BEEF-vdW run on HoB3 (Pmc21, No. 26), compare: mixture finished: formation energy calculated with the BEEF-vdW functional = -0.550 eV/atom, formation energy uncertainty from the BEEF-vdW ensemble = 0.072 eV/atom, spread in the energy relative to the mixture of competing phases = 11 meV/atom, proportion of ensemble members predicting it to be more stable than the competing-phase mixture = 0.00 %